## slab model of the orthorhombic Pca21 HfO2 (111) surface (free-standing, 5 cation layers), polar axis c, with 2 H2O taken up on each face and 1 × (H⁺ taken off on the positive face and H⁺ added on the negative face) per 45 Å² cell
r²SCAN on r²SCAN+rVV10 geometries results
remark: not checked against measurements
surface energy per unit area (mean of both faces, relative to the crystal and free H2O at 0 K): 0.35 J/m^2
ΔE vs. bulk m-phase (P21/c) and free H2O at 0 K: 160.0 meV per cation
relative energy of the parent bulk polymorph, referenced to bulk monoclinic P21/c: 61.7 meV per cation
total adsorption energy E_ads of H2O per cell, referenced to the clean film (negative = exothermic): -6.453 eV

## a free-standing (110) film of 3 cation layers cut from non-polar orthorhombic (Pbcn) ZrO2, indexed on a 5.0 × 5.6 × 5.2 Å cell, bare
one-shot HSE06 on r²SCAN+rVV10 orbitals and geometries results
remark: not checked against measurements; the Pbcn crystal isn't quite a minimum; it may have no barrier to the lower form; only metastable
surface energy per unit area (mean of both faces): 1.40 J/m^2
energy with respect to the bulk monoclinic (P21/c) phase: 678.7 meV per cation